optB88-vdW//rev-vdW-DF2 predicts that the reaction chain-C6* → 2 CCC* on Al/Ir-terminated IrAl(110) (chain-C6: a chain of bare carbon atoms) (remark: not checked against measurements) has a reaction energy (each species adsorbed separately) of 0.85 eV. PBE0-D3(BJ)//ωB97X-D3(BJ) predicts that gaseous (SiCl3)2O (name: hexachlorodisiloxane) (remark: not checked against measurements) has an anion vertical detachment energy of 3.12 eV. LDA predicts that polar orthorhombic (Pca21) ZrO$_2$ with Sr on 3.12% of the cation sites and compensating vacancies on 1.56% of the O sites (+1% biaxial strain relative to the polar phase's (111) plane, lowest-energy orientation for this phase, one Zr$_{31}$SrO$_{63}$ SQS cell) (remark: not checked against measurements) has a shortest edge of the pseudocubic cell of 5.042 Å, a middle edge of the pseudocubic cell of 5.069 Å and a longest edge of the pseudocubic cell of 5.243 Å. r²SCAN molecular dynamics gives one impact of a neutral 15 eV Ar atom on MoS$_2$ (monolayer) (normally incident, aimed 1.44 Å from one top-layer S atom and 1.89 Å from another, substrate temperature 0 K, depths relative to the highest substrate atom, negative above it) (remark: one trajectory, not a mean) a kinetic energy of the projectile (at 1.3 fs) of 15.02 eV, a kinetic energy of the projectile (at 8.9 fs) of 14.92 eV, a kinetic energy of the projectile (at 16.6 fs) of 14.10 eV, a kinetic energy of the projectile (at 24.8 fs) of 10.86 eV, a kinetic energy of the projectile (at 32.7 fs) of 5.85 eV and a kinetic energy of the projectile (at 38 fs) of 3.21 eV. rev-vdW-DF2//r²SCAN+rVV10 predicts that the reaction O-H* + Mo(PhEt)2 → O-Mo(PhEt)(PhEt·H)* (Mo(PhEt)2 = bis(ethylbenzene)molybdenum) at a full inhibitor layer of butylphosphonic acid (bound by BuPO3H2 + OH* → PC4H10O3* + H2O; 5.4 per nm²) on amorphous Al2O3 with 7.2 OH per nm² (1.11 nm² cell) (remark: not checked against measurements; a surface atom is drawn up, over an unknown barrier; crowded by its periodic images; from a constrained structure, not a true saddle; one patch of a glass that a learned potential made; the reference layer relaxed to a lower form; the slab has a lower form) has an activation barrier (from the adsorbed state) of 16.59 eV. HISS gives Si dangling bond back-bonded to one Ge, one O and one Si near the interface of HfO$_2$/SiO$_2$ on Si$_{0.75}$Ge$_{0.25}$(001) pseudomorphically strained to Si (0.6 Å into the Si0.75Ge0.25 from interface 1, the upper (001) face of Si0.75Ge0.25 against SiO2, total charge 0, reaction: Si-H + H2O → Si-OH + H2) (remark: one path at one site in one model; the products have a lower arrangement; not checked against measurements) a reverse barrier of 1.67 eV. r²SCAN+rVV10 gives trisilylamine adsorbed on bare NiSi(010), in the setting Pnma, whose b is the shortest axis (adsorbed as the whole molecule, 0.89 per square nanometre) (remark: partly dissociated, with a bond stretched by over 18%; the thin slab distorts; the surface is metastable, as it has a lower form; at best metastable, as a reacted form is lower in r2SCAN+rVV10) a shortest bond from adsorbate Si to surface Ni of 2.21 Å, a shortest bond from adsorbate N to surface Si of 1.89 Å, a shortest bond from adsorbate H to surface Ni of 1.52 Å, a largest change in Si-H bond length on adsorption of 0.285 Å and a largest change in Si-N bond length on adsorption of 0.167 Å. harmonic transition-state theory on rev-vdW-DF2 gives the reaction CH3CH2I* → C2H5* + I* on Rh(111) (remark: this method missed its lab check on barriers) a log10 of the forward rate constant in s⁻¹ (200 °C) of 9.6, a log10 of the forward rate constant in s⁻¹ (300 °C) of 10.2, a log10 of the forward rate constant in s⁻¹ (400 °C) of 10.7, a log10 of the backward rate constant in s⁻¹ (300 °C, per site at unit coverages) of -0.7 and a log10 of the reaction probability per collision from the gas (300 °C) of 0.0. scalar-relativistic PBE0 predicts that an isolated pair of neutral Ru and Ir atoms (lowest electronic state found, classical scattering by the repulsive part of the potential, by centre-of-mass energy) (remark: not checked against measurements) has a momentum-transfer cross section (at 100 eV) of 4.81 Å², a momentum-transfer cross section (at 300 eV) of 3.31 Å², a momentum-transfer cross section (at 1000 eV) of 2.00 Å² and a momentum-transfer cross section (at 3000 eV) of 1.13 Å². harmonic transition-state theory on optB88-vdW//rev-vdW-DF2 predicts that the reaction Al(N(CH3)2)3* + TaCl5* → Al(N(CH3)2)3Cl* + TaCl4* on Al-terminated Al3Ta(110) (remark: the same calculation in rev-vdW-DF2 missed its lab check on barriers; the program warned about an electronic state) has a log10 of the backward rate constant in s⁻¹ (300 °C, per site at unit coverages) of -1.9. optB88-vdW//rev-vdW-DF2 gives the CH$_3$C(C)O* + O* → CH$_2$C(C)O* + OH* step on the (321) surface of Mo (remark: the same calculation in rev-vdW-DF2 missed its lab check) an activation barrier from the separately adsorbed reactants of 1.31 eV. DD-PBE0 gives diffusion of the As interstitial or interstitialcy along the Σ19 (331)[1-10] symmetric tilt grain boundary in diamond-cubic Si (q = 0) (remark: not checked against measurements; may depend on the cell's width) a migration barrier (along [11-6]) of 2.31 eV, a migration barrier in the easiest direction minus the bulk's of 0.38 eV and a migration barrier in the easiest direction minus the bulk's, plus the segregation energy of -1.45 eV. rev-vdW-DF2 gives dissociation of adsorbed SiH$_2$F into SiH$_2$* and F* on Si-terminated t-MoSi$_2$(112) (tetragonal) (remark: this method missed its lab check) an activation barrier from the adsorbed reactant of 0.68 eV. LAK + Landauer transport predicts that the Σ3 (111)[1-10] symmetric tilt grain boundary (coherent twin) in fcc Ag (remark: the same calculation in r2SCAN missed its lab check) has a specific resistance of 0.00887 fΩ m², a mean electron reflection probability of 0.764 % and a Landauer conductance per area of 0.8614 ×10¹⁵ S/m². r²SCAN+rVV10 gives bis(cyclopentadienyl)dimethylhafnium adsorbed on a full inhibitor layer of pyridine (bound by pyridine → C5H4N* + ½ H2; 4.7 per nm²) on W(110) (clean surface) (cell footprint 1.48 nm²) a shortest distance from the molecule's C to an inhibitor's H of 2.48 Å, a height of the precursor's Hf above the undisturbed layer's top heavy atom of 3.6 Å and a net Bader charge of the adsorbed molecule of 0.00 e. ωB97M-V//ωB97X-D3(BJ) gives gaseous PO2(OH) (name: hydroxodioxophosphorus) (remark: not checked against measurements) a vertical ionization energy of 12.50 eV, an adiabatic ionization energy of 11.94 eV, a vertical electron affinity of 0.21 eV, an adiabatic electron affinity of 1.30 eV and an anion vertical detachment energy of 2.63 eV. HISS predicts that an O vacancy with added H near the interface of amorphous Al2O3 on amorphous InGaZnO4 (5.1 Å into the amorphous Al2O3 from interface 2) (remark: one site in one model; includes a wider rearrangement of the stack; a lower structure may be missing; the passivant doesn't stay bonded at the defect; not checked against measurements) has a binding energy (positive if bound) relative to a free H atom (charge +2 before and after) of -0.49 eV. HISS + one-dimensional multiphonon theory with HSE06 coupling predicts that substitutional platinum on the gallium site (Pt$_{\mathrm{Ga}}$) in CuAu-I ordered InGaAs$_2$ (spin state with total moment 0 μB for defect charge +1 and 1 μB for defect charge 0) (remark: the spin is unsure; such values missed their lab check badly, and real capture can be far faster) has a direct multiphonon capture cross-section at 300 K (hole capture at charge 0) of 2.5e-14 cm². ωB97X-D3(BJ) gives gaseous GeFCl⁺ (doublet, cation of: chlorofluorogermylene) a Ge-F distance of 1.684 Å, a Ge-Cl distance of 2.067 Å and a Cl-Ge-F angle of 118 degrees. rev-vdW-DF2 predicts that Ru(CH3CH)Cp(CO)2 adsorbed on Ru(10-11) (remark: this method missed its lab check; some starts fell apart, so it may be short-lived) has a formation energy (against Ru(s), CH4(g), H2O(g) and H2(g)) of 7.18 eV. DD-PBE0 gives interstitial H in amorphous Ga2O3 (180-atom sample no. 8, Fermi level at the conduction band minimum, against ½H2) (remark: a learned potential made the glass; the activation energy is too high, to judge by measurements) a lowest formation energy plus long-range migration barrier (charge +1) of 1.86 eV. HSE06 predicts that O vacancy with 2 added H atoms near the amorphous HfO$_2$/amorphous In$_2$O$_3$ interface (in the amorphous HfO$_2$, 2.0 Å away from interface 1) (remark: one site in one model; a lower structure may be missing; the passivant doesn't stay bonded at the defect; not checked against measurements) has a passivation reaction energy (negative if exothermic) exchanging atoms with H2 molecules (Fermi level at mid-gap of amorphous In2O3) of -4.62 eV. RPBE on r²SCAN+rVV10 geometries predicts that single Sn atom on suspended single-layer 1T-SnS$_2$ with one V_S in the top face (remark: the same calculation in r2SCAN+rVV10 missed its lab check) has an energy relative to the free atom (at the transition state for passing through) of -0.32 eV and an energy relative to an adatom on the pristine sheet (at the transition state for passing through) of 1.62 eV. PW6B95-D3(BJ)//ωB97X-D3(BJ) gives Nb(CH$_3$O)$_5$ + SiH$_4$ → Nb(CH$_3$O)$_4$(SiH$_3$) + CH$_3$OH (silylation, gas phase) (remark: not checked against measurements) a reaction enthalpy at 298 K of 108.6 kJ/mol. PBEsol predicts that yttrium and niobium co-doped ZrO$_2$, monoclinic P21/c polymorph, 6.25% and 6.25% of cation sites respectively (+2% biaxial strain relative to the polar phase's (001) plane, lowest-energy orientation for this phase, one Zr$_{28}$Y$_2$Nb$_2$O$_{64}$ SQS cell) (remark: not checked against measurements) has a shortest edge of the pseudocubic cell of 5.151 Å, a middle edge of the pseudocubic cell of 5.160 Å and a longest edge of the pseudocubic cell of 5.367 Å. transition-state theory on PBE0-D3(BJ) gives the gas-phase reaction SnCl2 + HF → SnFCl + HCl (remark: not checked against measurements; the saddle lies below the separated products; the reactants first form a complex; the barrier from the reactants' complex may be much higher) a log10 of the rate per molecule in s⁻¹ under 100 Pa of the co-reactant (200 °C) of 3.7, a log10 of the rate per molecule in s⁻¹ under 100 Pa of the co-reactant (300 °C) of 3.6 and a log10 of the rate per molecule in s⁻¹ under 100 Pa of the co-reactant (400 °C) of 3.5. r²SCAN-D4//ωB97X-D3(BJ) gives the gas-phase dissociative electron attachment e⁻ + SeH(tBu) → SeH⁻ + tBu (remark: not checked against measurements) a thermochemical threshold energy at 0 K of 0.17 eV. r²SCAN+rVV10//rev-vdW-DF2 predicts that the reaction Pt(acac)* → Pt* + acac* on Si-terminated PtSi(011) (axes b < a < c) (acac: acetylacetonate) (remark: this method puts whole depositions too far uphill) has a reaction energy (each species adsorbed separately) of 0.45 eV. PBEsol ΔSCF on r²SCAN geometries predicts that interstitial Ga in zinc-blende GaAs (F-43m) (charge +1, atom: As with 5 Ga at 2.46 to 2.88 Å, 2.9 Å from the defect) (remark: such values missed their lab check; one k-point can split like atoms by about 0.3 eV) has a core-level As 3d binding-energy shift (relative to the perfect crystal) of 0.26 eV. r²SCAN+rVV10 gives O replacing B next to a vacant N site in a free-standing h-BN monolayer a most stable charge with Fermi level in mid gap of 0.00 e. r²SCAN+rVV10 gives an inhibitor layer of butanoic acid (bound by nPrCOOH → C4H7O2* + ½ H2) on Cu(111) (clean surface) (inhibitor coverage 0.7 nm⁻² (molecules), 1.48 nm² cell) a fraction of the surface covered by the molecules' van der Waals spheres of 0.19, a diameter of the widest opening of 9.1 Å and a mean height of the molecules' top atoms above the surface of 5.3 Å. HSE06 gives Mg-V co-doped wurtzite AlN with 16.7% Mg and 8.33% V on the cation sites (cell and ions relaxed to zero stress, one Al$_{36}$Mg$_8$V$_4$N$_{48}$ SQS cell, single ferroelectric domain) (remark: the same calculation in r2SCAN+rVV10 missed its lab check) a piezoelectric constant d33 of 7.3 pm/V, a piezoelectric constant d31 of -2.8 pm/V, a piezoelectric constant d15 of -2.3 pm/V and a piezoelectric constant d33,f of a clamped film (along c) of 5.24 pm/V.